First-principles data

Formula & System & Theory & Remark & Result \\
\hline
oxygen vacancy near the a-HfO$_2$/a-Al$_2$O$_3$ interface & 0.1 Å into the amorphous Al2O3 from interface 1, total charge 0, reaction: the O vacancy + H2 → 2 H on its cations & HSE06 & one path at one site in one model; more than one step, with one saddle converged; a lower spin state wasn't relaxed; not checked against measurements & energy barrier from the initial state to the transition state 0.96 eV; energy of the transition state relative to the final state 2.17 eV \\
Si dangling bond backed by three Si atoms near the interface of SiO$_2$ on Si$_{0.75}$Ge$_{0.25}$(001) under strain to Si & 0.8 Å into the Si0.75Ge0.25 from interface 2, total charge 0, reaction: Si-H → bare Si + H in a nearby bond & HSE06 & one path at one site in one model; more than one step, with one saddle converged; this method missed its lab check & energy barrier from the initial state to the transition state 2.46 eV \\
Si dangling bond back-bonded to two Si and one O near the interface of the HfO$_2$/SiO$_2$/Si(001) stack & 0.5 Å into the Si from interface 4, the lower (001) face of Si against SiO2, total charge -1, reaction: Si-H + H in a bond of the channel → bare Si + H2 & r²SCAN & one path at one site in one model; the bonds that change differ from those named; the same calculation in HSE06 missed its lab check & energy barrier from the initial state to the transition state 1.41 eV \\
Si dangling bond with two C back-bonds and one N back-bond near the nitridated SiO$_2$/4H-SiC(11-20) interface & 0.6 Å into the 4H-SiC from interface 2, total charge 0, reaction: Si• + H2O → Si-OH + H & r2SCAN+rVV10 & one path at one site in one model; the bonds that change differ from those named; an end point may not be fully relaxed; the reactants have a lower arrangement; not checked against measurements & energy barrier from the initial state to the transition state 0.83 eV; reaction energy (negative = exothermic) 0.04 eV \\
regular Si-O bond near the boundary between an amorphous SiO$_2$ layer and its amorphous InGaZnO$_4$ underlayer (model 2) & 2.1 Å into the amorphous SiO2 from interface 1, total charge 0, reaction: Si-O + a free H atom → Si• + H-O & RPBE & one path at one site in one model; an end point may not be fully relaxed; a higher saddle may be missing; more than one step, with one saddle converged; not checked against measurements & energy barrier from the initial state to the transition state 0.70 eV \\
O vacancy close to the interface of a HfO$_2$/SiO$_2$ gate stack on Si$_{0.75}$Ge$_{0.25}$(001) biaxially strained to match Si & 0.3 Å into the Si0.75Ge0.25 from interface 1, the upper (001) face of Si0.75Ge0.25 against SiO2, total charge 0, reaction: Si-Si + H2O → Si-OH + H-Si & HSE06 & one path at one site in one model; not checked against measurements & energy barrier from the initial state to the transition state 3.30 eV; energy of the transition state relative to the final state 1.69 eV; reaction energy (negative = exothermic) 1.61 eV \\
host Al-O bond close to the interface of an amorphous Al$_2$O$_3$ film on amorphous InGa$_3$Zn$_2$O$_8$ & 1.9 Å into the amorphous Al2O3 from interface 1, total charge 0, reaction: Al-O + H2 → Al-H + H-O & r²SCAN & one path at one site in one model; the bonds that change differ from those named; not checked against measurements & energy barrier from the initial state to the transition state 0.87 eV \\
near-interface N dangling bond back-bonded to two Si for Si$_3$N$_4$ on polar GaN faces & 5.5 Å into the amorphous Si3N4 from interface 1, the Ga face, (0001), of GaN against Si3N4, total charge 0, reaction: N• + H2 → N-H + H & r2SCAN+rVV10 & one path at one site in one model; the released atom ends up bonded, not free; the start is hardly a minimum; not checked against measurements & energy barrier from the initial state to the transition state 0.03 eV; reaction energy (negative = exothermic) -1.05 eV \\
oxygen vacancy near the a-HfO$_2$/a-InGa$_3$Zn$_2$O$_8$ interface & 0.2 Å into the amorphous HfO2 from interface 1, total charge +1, reaction: H in the O vacancy → the vacancy + H on a nearby anion & r²SCAN & one path at one site in one model; not checked against measurements & energy barrier from the initial state to the transition state 1.12 eV; energy of the transition state relative to the final state 0.56 eV; reaction energy (negative = exothermic) 0.56 eV \\
threefold-coordinated Ga atom with one dangling bond and three N neighbours, near the interface between Si$_3$N$_4$ and the polar faces of Al$_{0.25}$Ga$_{0.75}$N & 0.6 Å into the Al0.25Ga0.75N from interface 1, the metal face, (0001), of Al0.25Ga0.75N against Si3N4, total charge 0, reaction: Ga-H + HF → Ga-F + H2 & RPBE & one path at one site in one model; the bonds that change differ from those named; the start was held apart, and is no minimum; a doubtful saddle; no saddle lies above both ends; not checked against measurements & energy barrier from the initial state to the transition state 0.00 eV \\
oxygen vacancy near the a-Al$_2$O$_3$/a-In$_3$GaZn$_2$O$_8$ interface & 1.7 Å into the amorphous In3GaZn2O8 from interface 2, total charge +2, reaction: H in the O vacancy + H on a nearby anion → the vacancy + H2 & r²SCAN & one path at one site in one model; may include a change elsewhere in the stack; not checked against measurements & energy barrier from the initial state to the transition state 1.33 eV \\
host Hf-O bond close to the interface of an amorphous HfO$_2$ film on amorphous In$_2$O$_3$ & 2.0 Å into the amorphous HfO2 from interface 1, total charge 0, reaction: among the atoms of Hf-O + HF, a step that breaks O-H and forms O-H & RPBE & one path at one site in one model; a more direct path may be much lower; not checked against measurements & energy barrier from the initial state to the transition state 0.73 eV; energy of the transition state relative to the final state 0.36 eV \\
a Si dangling bond (backed by two N and one O) near the interface of Si4O5N2 on Si(001) & 1.9 Å into the amorphous Si4O5N2 from interface 1, total charge 0, reaction: Si• + H2 → Si-H + H & RPBE & one path at one site in one model; not checked against measurements & energy barrier from the initial state to the transition state 0.77 eV; energy of the transition state relative to the final state 0.06 eV; reaction energy (negative = exothermic) 0.70 eV \\
threefold-coordinated Ge atom with one dangling bond and three Ge neighbours, near the interface between Al$_2$O$_3$ and Ge(001) & 0.6 Å into the Ge from interface 2, the lower (001) face of Ge against Al2O3, total charge 0, reaction: Ge• + H2 → Ge-H + H & r2SCAN+rVV10 & one path at one site in one model; the released atom ends up bonded, not free; an end point may not be fully relaxed; not checked against measurements & energy barrier from the initial state to the transition state 1.39 eV \\
oxygen vacancy near the a-ZrO$_2$/a-Al$_2$O$_3$ interface & 0.1 Å into the amorphous Al2O3 from interface 1, total charge +1, reaction: H in the O vacancy → the vacancy + H on a nearby anion & r²SCAN & one path at one site in one model; an end point may not be fully relaxed; the reactants have a lower arrangement; not checked against measurements & energy barrier from the initial state to the transition state 2.06 eV; reaction energy (negative = exothermic) 1.46 eV \\
a Si dangling bond (backed by three Si) near the interface of Al2O3 on Si(001) & 0.9 Å into the Si from interface 1, the upper (001) face of Si against Al2O3, total charge 0, reaction: Si• + HF → Si-F + H & HSE06 & one path at one site in one model; the start was held apart, and is no minimum; the released atom ends up bonded, not free; more than one step, with one saddle converged; the path dips below its start; not checked against measurements & energy barrier from the initial state to the transition state 0.61 eV \\
near-interface Si dangling bond with Si-Ge, Si-O and Si-Si back bonds in the stack of SiO$_2$ on Si$_{0.5}$Ge$_{0.5}$(001) biaxially strained to match Si & 0.7 Å into the Si0.5Ge0.5 from interface 2, total charge +1, reaction: among the atoms of Si-H + H in a bond of the channel, a step that breaks Si-H and Si-H and forms Si-Si and H-H & r²SCAN & one path at one site in one model; a more direct path may be much lower; the same calculation in HSE06 missed its lab check & energy barrier from the initial state to the transition state 0.92 eV; energy of the transition state relative to the final state 0.50 eV \\
a regular Si-Si bond near the interface of SiO2 on Si(001) (model 2) & 1.9 Å into the Si from interface 1, total charge 0, reaction: Si-Si + H2O → Si-OH + H-Si & r2SCAN+rVV10 & one path at one site in one model; not checked against measurements & energy barrier from the initial state to the transition state 1.75 eV; energy of the transition state relative to the final state 2.18 eV; reaction energy (negative = exothermic) -0.43 eV \\
O vacancy near the interface of amorphous Al$_2$O$_3$ on bixbyite In$_2$O$_3$(001) & 0.1 Å into the amorphous Al2O3 from interface 1, total charge +1, reaction: H in the O vacancy → the vacancy + H on a nearby anion & r²SCAN & one path at one site in one model; not checked against measurements & energy barrier from the initial state to the transition state 0.96 eV; energy of the transition state relative to the final state 1.15 eV; reaction energy (negative = exothermic) -0.19 eV \\
an O vacancy near the interface of amorphous HfO2 on amorphous InGaZnO4 & 6.7 Å into the amorphous InGaZnO4 from interface 2, total charge 0, reaction: the O vacancy + H2 → 2 H on its cations & RPBE & one path at one site in one model; may include a change elsewhere in the stack; the reactants have a lower arrangement; not checked against measurements & energy barrier from the initial state to the transition state 0.64 eV \\
Ga DB (As_2O back-bonded) near Al$_2$O$_3$/GaAs(001) with Ga termination & 0.8 Å into the GaAs from interface 1, the upper cation-terminated (001) face of GaAs against Al2O3, total charge +1, reaction: Ga-H + H in a bond of the channel → bare Ga + H2 & HISS & one path at one site in one model; the bonds that change differ from those named; the reactants have a lower arrangement; not checked against measurements & energy barrier from the initial state to the transition state 1.18 eV; reaction energy (negative = exothermic) -0.07 eV \\
O vacancy near an interface of the Hf$_{0.5}$Zr$_{0.5}$O$_2$/SiO$_2$/Si(001) stack & 0.1 Å into the amorphous SiO2 from interface 2, the first interface of SiO2 with Hf0.5Zr0.5O2, total charge +1, reaction: H in the O vacancy → the vacancy + H on a nearby anion & HSE06 & one path at one site in one model; not checked against measurements & energy barrier from the initial state to the transition state 2.15 eV \\
an N vacancy near the interface of h-BN on monolayer WSe2 & 1.9 Å into the h-BN from interface 1, total charge +1, reaction: the N vacancy + H2 → 2 H on its cations & HSE06+D3(BJ) & one path at one site in one model; an end point may not be fully relaxed; may include a change elsewhere in the stack; not checked against measurements & energy barrier from the initial state to the transition state 0.14 eV; energy of the transition state relative to the final state 2.00 eV; reaction energy (negative = exothermic) -1.87 eV \\
an O vacancy near the interface of amorphous Al2O3 on amorphous InGaZn4O7 & 0.2 Å into the amorphous Al2O3 from interface 1, total charge +1, reaction: H in the O vacancy → the vacancy + H on a nearby anion & r²SCAN & one path at one site in one model; may include a change elsewhere in the stack; not checked against measurements & energy barrier from the initial state to the transition state 1.21 eV; energy of the transition state relative to the final state 1.22 eV; reaction energy (negative = exothermic) -0.01 eV \\